Calculated properties

| compound | symmetry | case | theory | change of the net moment by a vacancy [μB] |
|---|---|---|---|---|
| dicalcium ruthenate | Pbca, #61 | neutral vacant oxygen site | DFT (r2SCAN) | 0.00 |
| GeAs2Se4 | R-3m | neutral As vacancy | r2SCAN+rVV10 | 0.00 |
| CaNiSi₂O₆ | C2/c, #15 | neutral vacant oxygen site | r2SCAN+U | 0.00 |
| Cd3BeTe4 | P-43m | neutral Te vacancy | r2SCAN+rVV10 | 0.00 |
| Ti₄Rh₃ | R3̄, #148 | neutral vacant rhodium site | DFT (r2SCAN) | 0.00 |
| Ra₂Ru₃O₈ | C2/m, #12 | neutral vacant oxygen site | DFT (r2SCAN) | 0.00 |
| Rb₂TiSi₃O₉ | P6₃/m, #176 | neutral vacant oxygen site | DFT (r2SCAN) | 0.00 |
| K₂Ag₂SnSe₄ | P2/c, #13 | neutral vacant selenium site | r2SCAN+rVV10 | 0.00 |
| ZnIn2SnP4 | I-42m | neutral Zn vacancy | DFT (r2SCAN) | 0.00 |
| LaGeSbO₆ | P312, #149 | neutral vacant oxygen site | DFT (r2SCAN) | 0.00 |
| Mg3MnO4 | C2/m | neutral O vacancy | r2SCAN+U | 0.00 |
| Mg3ZnSe4 | P-43m | neutral Se vacancy | DFT (r2SCAN) | 0.00 |
| Na₄Mn₂Si₃O₁₀ | C2/c, #15 | neutral vacant oxygen site | r2SCAN+U | 0.00 |
| ZnBeO2 | Pna21 | neutral O vacancy | DFT (r2SCAN) | 0.00 |
| LiBiGe₃Te₅ | R3m, #160 | neutral vacant germanium site | r2SCAN+rVV10 | 0.00 |
| pyrochlore Gd₂Mo₂O₇ | - | neutral vacant oxygen site | DFT (r2SCAN) | 2 |
| Hg₂Cd₂ZnTe₅ | I4̄m2, #119 | neutral vacant mercury site | r2SCAN+rVV10 | 0.00 |
| YBi₄Te₇ | P3̄m1, #164 | neutral vacant bismuth site | r2SCAN+rVV10 | 0.00 |
| Mg₃ZnS₄ | P4̄3m, #215 | neutral vacant zinc site | DFT (r2SCAN) | 2 |
| Hf4ZrN6 | Cmcm | neutral N vacancy | DFT (r2SCAN) | 0.00 |
| La₅Sn₂O₁₂ | C2/m, #12 | neutral vacant oxygen site | DFT (r2SCAN) | -2.59 |
| Li₆Cu₈ZnMo₁₂O₄₈ | P1, #1 | neutral vacant oxygen site | DFT (r2SCAN) | 0.94 |
| GeO | P212121 | neutral Ge vacancy | DFT (r2SCAN) | 0.21 |
| CuGa₂Te₄ | I4̄2m, #121 | neutral vacant copper site | r2SCAN+rVV10 | 0.72 |